Simulation summary

crystal & symmetry & method & shear modulus [GPa] & Young's modulus [GPa] \\
\hline
RbIrTaO6 (rubidium iridium tantalum oxide) & No. 44 & r2SCAN meta-GGA & 73 & 180 \\
NaTi2Cl9 (sodium titanium chloride) & No. 176 & r²SCAN+U+rVV10 & 9 & 22 \\
Mg2NiO3 (magnesium nickel oxide) & No. 164 & r2SCAN meta-GGA & 124 & 302 \\
ScTa2N3 (scandium tantalum nitride) & No. 194 & r2SCAN meta-GGA & 224 & 544 \\
MgO4SiV & No. 74 & r²SCAN+U & 102 & 258 \\
AlN3O3Si3 & No. 38 & r2SCAN meta-GGA & 78.1 & 195 \\
RbScO2 (rubidium scandium oxide) & No. 194 & r²SCAN+rVV10 & 65 & 164 \\
TiNb2O6 (titanium niobium oxide) & No. 136 & r2SCAN meta-GGA & 97 & 257 \\
PRhS & No. 61 & r²SCAN+rVV10 & 106 & 264 \\
O2SbTl & No. 15 & r²SCAN+rVV10 & 17 & 42 \\
SrPtO2 (strontium platinum oxide) & No. 47 & r2SCAN meta-GGA & 41 & 110 \\
NiPd4In5 & P4/mmm & r2SCAN meta-GGA & 35 & 97 \\
AlNbO3 (aluminum niobium oxide) & No. 29 & r2SCAN meta-GGA & 74 & 192 \\
CsSrH3 & Pm-3m & r2SCAN meta-GGA & 16 & 37 \\
intermetallic PaSn4 & No. 123 & GGA-PBEsol & 31 & 83 \\
GaLuO7SbY & No. 91 & r2SCAN meta-GGA & 106 & 269 \\
Cs2HgGeTe4 & C2/c & r²SCAN+rVV10 & 5 & 13 \\
InO & Pnnm & r2SCAN meta-GGA & 18 & 40 \\
LiAuTl & P63/mmc & r2SCAN meta-GGA & 9 & 25 \\
zirconium silicon sulfide & No. 129 & r2SCAN meta-GGA & 93 & 226 \\
BrDyS & No. 59 & r²SCAN+rVV10 & 18 & 44 \\
TlCu3In6GeTeSe12 & R3 & r²SCAN+rVV10 & 16 & 41 \\
NbWReS6 (niobium tungsten rhenium sulfide) & No. 11 & r2SCAN meta-GGA & 29 & 71 \\
intermetallic TiPt4Zn2Al & No. 123 & GGA-PBEsol & 86 & 227 \\
intermetallic Au2In4Bi & No. 166 & r2SCAN meta-GGA & 17 & 48 \\
DyInI3Br & P21/c & r²SCAN+rVV10 & 7 & 17 \\
iron(II) titanate & No. 2 & r²SCAN+U & 67 & 178 \\
Ge2Na5Se5 & No. 2 & r²SCAN+rVV10 & 15 & 37 \\
C2Hf2PTa & No. 186 & r2SCAN meta-GGA & 160 & 389 \\
intermetallic HfZr2Pd & No. 129 & r2SCAN meta-GGA & 45 & 121 \\
LaO4Sr & No. 8 & r2SCAN meta-GGA & 27 & 71 \\
NiPt3O4 (nickel platinum oxide) & No. 65 & r²SCAN+U & 49 & 136 \\